Computed values

Task: estimate the DFT (r2SCAN) result for an In atom (bonded to 5 O; to 6 O without the defect; 3.52 Å from the defect) at interstitial H (charge -1; as H on metal; nearest metals Ga at 1.8 Å, In at 1.9 Å, Ga at 2.7 Å, Zn at 3.0 Å and In at 3.1 Å) in InGaZnO4 (amorphous) (remark: not checked against measurements; a learned potential made the glass; usually not the lowest form at this charge; without the cell's charged background, about 0.2 eV higher per unit of positive charge; with the core hole its sign may differ).
Answer: initial-state ΔBE(In 1s) vs. the In mean in the defect-free film -0.27 eV and In 1s binding energy shift without final-state effects, relative to the same atom in the absence of the defect 0.07 eV

Q: What does DFT (r2SCAN) give for an In atom (bonded to 5 O and 1 H; to 5 O without the defect; 2.40 Å from the defect) at interstitial H (charge -1; as H on metal; nearest metals In at 1.8 Å, In at 2.0 Å, In at 2.4 Å, In at 3.2 Å and In at 3.6 Å) in amorphous In-Ga-Zn oxide (In:Ga:Zn = 4:1:1) (remark: not checked against measurements; a learned potential made the glass; the structure isn't a minimum in HSE06; usually not the lowest form at this charge; includes a lasting rearrangement of the glass; without the cell's charged background, about 0.2 eV higher per unit of positive charge; with the core hole its sign may differ)?
A: The initial-state ΔBE(In 1s) vs. the In mean in the defect-free film is 0.28 eV and the In 1s binding energy shift without final-state effects, relative to the same atom in the absence of the defect is -0.06 eV.